Simulation summary

[rev-vdW-DF2//r2SCAN+rVV10] clean W(110), reaction Mo(MeCp)(CO)2(NO) → O* + C8H7MoNO2* (Mo(MeCp)(CO)2(NO) = dicarbonyl(methylcyclopentadienyl)(nitrosyl)molybdenum) at a full inhibitor layer of aniline (bound by aniline → C6H6N* + ½ H2; 2.0 per nm²), less one molecule per cell,, supercell area of 1.48 nm² (remark: not checked against measurements): TS energy relative to separated reactants = -5.05 eV, activation barrier from the adsorbed state = 0.53 eV, E(adsorbed products) − E(separated reactants) = -8.32 eV
[PBE0-D3(BJ) on r2SCAN+rVV10 geometries] glassy TiSi2O6, reaction Ti-O + H2O → Ti-OH + H-O of one molecule with one Ti-O bond, at one 2.18 Å bond selected for low transition-state and product energies, attacked Ti coordinated by 6 O, leaving O by 3 Ti, Ti–O–Ti angles of 92° and 98° to the breaking bond (remark: barely checked against measurements; a learned potential made the glass; other bonds change too; probably about 0.2 eV too low, to judge by coupled cluster on molecules; the search is unsure in glasses with a metal): transition-state energy relative to the gas-phase molecule and pristine glass = -0.48 eV, activation energy E_a from the lowest-energy pre-reaction state at the bond = 0.52 eV
[HSE06-D3(BJ)//r2SCAN+rVV10] wurtzite CoO(0001) with 5.7 bridging OH per nm² (a model of cobalt's native oxide), reaction [C5H7O2]* + MoCl5 → Cl* + [C5H7O2]MoCl4* at a full inhibitor layer of acetylacetone (enol) (bound by Hacac + OH* → C5H7O2* + H2O; 2.8 per nm²), 1.40 nm² cell (remark: not checked against measurements; from a constrained structure, not a true saddle; its electronic state is in doubt): TS energy relative to separated reactants = 0.34 eV, activation barrier from the adsorbed state = 4.02 eV
[PBE0-D3(BJ) on r2SCAN+rVV10 geometries] phosphorus-doped oxide (PSG) with 1 P per 8 Si (Si32P4O74 cell), reaction Si-O + H2O → Si-OH + H-O of one molecule with one Si-O bond, avg. over 3 typical bond sites (remark: barely checked against measurements; the glass is a bond-switching model; probably about 0.2 eV too low, to judge by coupled cluster on molecules; at some sites it includes a lasting rearrangement of the glass): transition-state energy relative to the gas-phase molecule and pristine glass = 1.52 eV
[optB88-vdW//r2SCAN+rVV10] amorphous-like RuO2 layer on Ru(0001) with 3.8 surface OH per nm² (modelling Ru's native oxide), reaction O-H* + HfCl4 → O-HfCl3* + HCl at a full inhibitor layer of acetic acid (bound by AcOH + OH* → C2H3O2* + H2O; 3.8 per nm²), less one molecule per cell,, supercell area of 1.57 nm² (remark: not checked against measurements; from a constrained structure, not a true saddle; its electronic state is in doubt; one patch of a glass that a learned potential made; the reference layer relaxed to a lower form; the true top may be higher): TS energy relative to separated reactants = -1.17 eV, activation barrier from the adsorbed state = 0.53 eV, change in transition-state energy due to the inhibitor (inhibited − uninhibited, most favorable site on each) = -0.28 eV
[r2SCAN+rVV10] a-Si3N4 surface bearing 4.3 NH2 groups and 4.3 NH groups per nm², reaction N-H* + Hf(NMe2)4 → N-Hf(NMe2)3* + HNMe2 (Hf(NMe2)4 = tetrakis(dimethylamido)hafnium) at a full inhibitor layer of CF3COOH (bound by CF3COOH + NH2* → C2O2F3* + NH3; 3.4 per nm²), less one molecule per cell,, supercell area of 1.16 nm² (remark: not checked against measurements; its edge-sharing tetrahedra may be unusually reactive; one patch of a glass that a learned potential made; the slab has a lower form): TS energy relative to separated reactants = -0.16 eV, activation barrier from the adsorbed state = 0.64 eV, change in transition-state energy due to the inhibitor (inhibited − uninhibited, most favorable site on each) = 0.75 eV, E(adsorbed products) − E(separated reactants) = -0.38 eV, overall reaction energy, separated reactants to separated products = -0.22 eV
[RPBE//r2SCAN+rVV10] bare C54-TiSi2(001), reaction RuO4 → Ru* + O* + O* + O* + O* (in which further bonds part too), 1.57 nm² cell (remark: r2SCAN+rVV10 missed its lab check on barriers; a higher saddle may lie on the way; a lower path may exist; other bonds change too; the slab has a lower form): TS energy relative to separated reactants = -7.84 eV, largest E_a from a path minimum = 0.00 eV
[r2SCAN+rVV10] silicon-rich hydrogenated amorphous silicon nitride (SiN:H) with 13% H (modelled as Si52N56H16), reaction Si-N + NH3 → Si-NH2 + H-N of one molecule with one Si-N bond, at one 1.71 Å bond picked as typical, with the attacked Si bonded to 1 H and 3 N, and the leaving N to 3 Si at angles of 115° and 118° to the bond (remark: barely checked against measurements; the glass is a bond-switching model; probably about 0.2 eV too low, to judge by coupled cluster on molecules; the attacked bond doesn't fully break; includes a lasting rearrangement of the glass): transition-state energy relative to the gas-phase molecule and pristine glass = 3.04 eV
[r2SCAN+rVV10] bare TiN(100), reaction [C5H4N]* + Ru(EtCp)(dmpd) → dmpd* + [C5H4N]Ru(EtCp)* (Ru(EtCp)(dmpd) = (2,4-dimethylpentadienyl)(ethylcyclopentadienyl)ruthenium) at a full inhibitor layer of pyridine (bound by pyridine → C5H4N* + ½ H2; 4.5 per nm²), 1.78 nm² cell (remark: not checked against measurements; from a constrained structure, not a true saddle): TS energy relative to separated reactants = 6.80 eV, activation barrier from the adsorbed state = 7.44 eV
[rev-vdW-DF2 on r2SCAN+rVV10 geometries] hydrogenated silicon nitride glass (SiN:H, H atomic fraction 20%) represented by Si44N62H26, reaction Si-H + H2O → Si-OH + H2 of one molecule with one Si-H bond, one representative bond, length 1.47 Å, reacting Si center with 1 H and 3 N neighbors, departing H with 1 Si (remark: barely checked against measurements; the glass is a bond-switching model; probably about 0.2 eV too low, to judge by coupled cluster on molecules): transition-state energy relative to the gas-phase molecule and pristine glass = 1.42 eV, activation energy E_a from the lowest-energy pre-reaction state at the bond = 2.15 eV
[r2SCAN+rVV10] clean Co(0001), reaction Ru(EtCp)2 → Ru(EtCp)* + EtCp* (Ru(EtCp)2 = bis(ethylcyclopentadienyl)ruthenium) at a full inhibitor layer of butanal (bound by butanal → C4H7O* + ½ H2; 6.1 per nm²), less one molecule per cell,, supercell area of 1.47 nm² (remark: not checked against measurements; from a constrained structure, not a true saddle; the inhibitors move aside, over an unknown barrier; the reference layer relaxed to a lower form): TS energy relative to separated reactants = 7.18 eV, activation barrier from the adsorbed state = 7.62 eV, change in transition-state energy due to the inhibitor (inhibited − uninhibited, most favorable site on each) = 7.80 eV
[ωB97M-V//r2SCAN+rVV10] amorphous HfO2 with 6.7 OH per nm², reaction O-[C4H12NSi]* + HfI4 → O-HfI3* + [C4H12NSi]I at a full inhibitor layer of bis(dimethylamino)dimethylsilane (bound by SiMe2(NMe2)2 + H* → SiC4H12N* + C2H7N; 1.7 per nm²), 1.19 nm² cell (remark: not checked against measurements; an unconfirmed saddle; one patch of a glass that a learned potential made): TS energy relative to separated reactants = 0.97 eV, activation barrier from the adsorbed state = 1.71 eV
[optB88-vdW//r2SCAN+rVV10] bare Mo(110), reaction MoOCl4 → MoOCl3* + Cl* at a full inhibitor layer of aniline (bound by aniline → C6H6N* + ½ H2; 2.6 per nm²), 1.54 nm² cell (remark: not checked against measurements; the inhibitors move aside, over an unknown barrier; the top may be a constrained point on the way into the layer): TS energy relative to separated reactants = 0.12 eV
[r2SCAN+rVV10] native copper oxide modeled as Cu2O(100) with 5.6 bridging OH nm⁻², reaction O-H* + Ru(PhEt)(Et-chd) → O-Ru(PhEt)(Et-chd·H)* (Ru(PhEt)(Et-chd) = (1-ethyl-1,4-cyclohexadiene)(ethylbenzene)ruthenium), supercell area of 1.43 nm² (remark: this method missed its lab check on barriers; a lower path may exist): TS energy relative to separated reactants = 0.44 eV
[HSE06-D3(BJ)//r2SCAN+rVV10] amorphous SiO2 with 4.1 OH per 100 Å² of surface, reaction O-[C3H9Si]* + MoOF4 → O-MoOF3* + [C3H9Si]F at a full inhibitor layer of (dimethylamino)trimethylsilane (bound by SiMe3(NMe2) + H* → SiC3H9* + C2H7N; 2.8 per nm²), supercell area of 1.45 nm² (remark: not checked against measurements; an unconfirmed saddle; one patch of a glass that a learned potential made; the slab has a lower form): TS energy relative to separated reactants = 0.70 eV, activation barrier from the adsorbed state = 1.25 eV
[r2SCAN on r2SCAN+rVV10 geometries] organosilicate glass (SiCOH) with CH3/Si = 1 (Si22C22O33H66 model), reaction Si-CH3 + H2 → Si-H + CH4 of one molecule with one Si-CH3 bond, representative scissile bond of 1.85 Å, attacked Si center bearing 3 O and 1 C, departing C bearing 3 H and 1 Si, angled 110°, 111° and 112° from that bond (remark: barely checked against measurements; the glass is a bond-switching model; other bonds change too; probably about 0.2 eV too low, to judge by coupled cluster on molecules): transition-state energy relative to the gas-phase molecule and pristine glass = 3.12 eV, activation energy E_a from the lowest-energy pre-reaction state at the bond = 3.02 eV
[RPBE//r2SCAN+rVV10] clean Ru(0001), reaction Mo(cht)(CO)3 → C10H7MoO3* + H* (by C-H scission; Mo(cht)(CO)3 = tricarbonyl(cycloheptatriene)molybdenum), supercell area of 1.01 nm² (remark: r2SCAN+rVV10 missed its lab check on barriers): TS energy relative to separated reactants = -0.49 eV
[rev-vdW-DF2//r2SCAN+rVV10] a-MoO3 with 4.1 OH/nm² (Mo native oxide model), reaction SiMe3(NMe2) → SiMe3* + NMe2* (SiMe3(NMe2) = (dimethylamino)trimethylsilane), supercell area of 1.46 nm² (remark: r2SCAN+rVV10 missed its lab check on barriers; one patch of a glass that a learned potential made): TS energy relative to separated reactants = 0.28 eV
[ωB97M-V//r2SCAN+rVV10] hydroxylated m-ZrO2(-111) surface (4.5 bridging OH/nm²), reaction O-H* + Hf(NMe2)4 → O-Hf(NMe2)3* + HNMe2 (Hf(NMe2)4 = tetrakis(dimethylamido)hafnium), supercell area of 1.33 nm² (remark: r2SCAN+rVV10 missed its lab check on barriers): TS energy relative to separated reactants = -2.64 eV
[r2SCAN+rVV10] amorphous Al2O3 with 7.2 OH per 100 Å² of surface, reaction O-H* + MoCl5 → O-MoCl4* + HCl at a full inhibitor layer of bis(dimethylamino)dimethylsilane (bound by SiMe2(NMe2)2 + H* → SiC4H12N* + C2H7N; 1.8 per nm²), less one molecule per cell,, supercell area of 1.11 nm² (remark: not checked against measurements; one patch of a glass that a learned potential made; the slab has a lower form): TS energy relative to separated reactants = -1.22 eV, activation barrier from the adsorbed state = 0.48 eV, change in transition-state energy due to the inhibitor (inhibited − uninhibited, most favorable site on each) = 0.10 eV, E(adsorbed products) − E(separated reactants) = -2.02 eV, overall reaction energy, separated reactants to separated products = -1.60 eV
[rev-vdW-DF2//r2SCAN+rVV10] bare Cu(111), reaction [C2H5O]* + Hf(MeCp)2Me(OMe) → Me* + [C2H5O]Hf(MeCp)2(OMe) (Hf(MeCp)2Me(OMe) = methoxo(methyl)bis(methylcyclopentadienyl)hafnium) at a full inhibitor layer of ethanol (bound by EtOH → C2H5O* + ½ H2; 4.7 per nm²), less one molecule per cell,, 1.48 nm² cell (remark: not checked against measurements; a higher saddle may lie on the way; an unconfirmed saddle): TS energy relative to separated reactants = 0.41 eV, activation barrier from the adsorbed state = 1.19 eV
[rev-vdW-DF2//r2SCAN+rVV10] amorphous Ta2O5 with 4.7 OH per 100 Å² of surface, reaction O-H* + Hf(NMe2)4 → O-Hf(NMe2)3* + HNMe2 (Hf(NMe2)4 = tetrakis(dimethylamido)hafnium) at a full inhibitor layer of bis(dimethylamino)dimethylsilane (bound by SiMe2(NMe2)2 + H* → SiC4H12N* + C2H7N; 3.1 per nm²), less one molecule per cell,, supercell area of 1.27 nm² (remark: not checked against measurements; from a constrained structure, not a true saddle; one patch of a glass that a learned potential made; the slab has a lower form): TS energy relative to separated reactants = -0.37 eV, activation barrier from the adsorbed state = 0.27 eV
[rev-vdW-DF2//r2SCAN+rVV10] amorphous WO3 slab with a surface OH density of 4.1 per nm², modeling the native oxide on tungsten, reaction O-H* + Ru(tmm)(CO)3 → O-Ru(CO)3(tmm·H)* (Ru(tmm)(CO)3 = tricarbonyl(trimethylenemethane)ruthenium) at a full inhibitor layer of (dimethylamino)trimethylsilane (bound by SiMe3(NMe2) + H* → SiC3H9* + C2H7N; 2.7 per nm²), supercell area of 1.46 nm² (remark: not checked against measurements; a higher saddle may lie on the way; one patch of a glass that a learned potential made): TS energy relative to separated reactants = 2.73 eV, activation barrier from the adsorbed state = 3.15 eV, change in transition-state energy due to the inhibitor (inhibited − uninhibited, most favorable site on each) = 2.37 eV
[r2SCAN+rVV10] amorphous sp²-BN, reaction B-N + HF → B-F + H-N of one molecule with one B-N bond, one bond chosen for a low-lying TS, d(B–N) = 1.48 Å, ∠B–N–B = 102° and 143° from this bond, 3 N on the attacked B, 3 B on the leaving N (remark: barely checked against measurements; the glass is a bond-switching model; probably about 0.2 eV too low, to judge by coupled cluster on molecules; the highest of 2 saddles; the H passes by way of another atom): transition-state energy relative to the gas-phase molecule and pristine glass = -0.53 eV, activation energy E_a from the lowest-energy pre-reaction state at the bond = 0.06 eV
[HSE06-D3(BJ)//r2SCAN+rVV10] AlN(0001) surface terminated by NH2 on three quarters of the top Al and by NH3 on the remaining quarter, reaction N-H* + Ru(EtCp)2 → N-Ru(EtCp)* + EtCpH (Ru(EtCp)2 = bis(ethylcyclopentadienyl)ruthenium), supercell area of 1.00 nm² (remark: r2SCAN+rVV10 missed its lab check on barriers; a lower path may exist; the polar slab has an unscreened field): TS energy relative to separated reactants = 2.88 eV
[r2SCAN+rVV10] a-SiCN:H with 39 at.% H (modeled as Si36N22C28H54), reaction Si-H + CH3OH → Si-OCH3 + H2 of one molecule with one Si-H bond, one representative bond, length 1.49 Å, reacting Si center with 2 H and 2 C neighbors, departing H with 1 Si (remark: barely checked against measurements; the glass is a bond-switching model; probably about 0.2 eV too low, to judge by coupled cluster on molecules): transition-state energy relative to the gas-phase molecule and pristine glass = 1.28 eV, activation energy E_a from the lowest-energy pre-reaction state at the bond = 1.84 eV
[rev-vdW-DF2 on r2SCAN+rVV10 geometries] BPSG dielectric containing three boron and two phosphorus atoms per 14 silicon atoms (represented by Si28B6P4O75), reaction Si-O + NH3 → Si-NH2 + H-O of one molecule with one Si-O bond, scission of a representative 1.64 Å bond, with 4 O around the attacked silicon and 2 Si subtending 128° at the leaving oxygen (remark: barely checked against measurements; the glass is a bond-switching model; probably about 0.2 eV too low, to judge by coupled cluster on molecules): transition-state energy relative to the gas-phase molecule and pristine glass = 1.59 eV
[rev-vdW-DF2 on r2SCAN+rVV10 geometries] amorphous Si30B8O72 (borosilicate glass, 4 B : 15 Si), reaction B-O + HF → B-F + H-O of one molecule with one B-O bond, at one 1.37 Å bond of the attacked BO3 unit, selected for low transition-state energy, the leaving O bridging 1 B and 1 Si at an angle of 124° (remark: barely checked against measurements; the glass is a bond-switching model; probably about 0.2 eV too low, to judge by coupled cluster on molecules): transition-state energy relative to the gas-phase molecule and pristine glass = 0.34 eV, activation energy E_a from the lowest-energy pre-reaction state at the bond = 0.82 eV
[r2SCAN on r2SCAN+rVV10 geometries] hydrogenated amorphous silicon-carbon alloy (a-SiC:H) with 42 at.% H (model composition Si40C44H60), reaction Si-Si + HF → Si-F + H-Si of one molecule with one Si-Si bond, one typical site, d(Si–Si) = 2.48 Å, attacked Si bound to 3 C + 1 Si, leaving Si to 3 C + 1 Si, ∠(attacked–leaving–neighbor) = 99°, 107°, 110° (remark: barely checked against measurements; the glass is a bond-switching model; other bonds change too; probably about 0.2 eV too low, to judge by coupled cluster on molecules; the highest of 2 saddles): transition-state energy relative to the gas-phase molecule and pristine glass = 1.92 eV, activation energy E_a from the lowest-energy pre-reaction state at the bond = 2.19 eV
[r2SCAN+rVV10] a-C:H with 36 at.% H (modeled as C96H54), reaction C=C + HF → C(F)-CH of one molecule with one C=C bond, avg. over 3 typical bond sites (remark: barely checked against measurements; the glass is a bond-switching model; probably about 0.2 eV too low, to judge by coupled cluster on molecules): transition-state energy relative to the gas-phase molecule and pristine glass = 1.74 eV, activation energy E_a from the lowest-energy pre-reaction state at the bond = 1.74 eV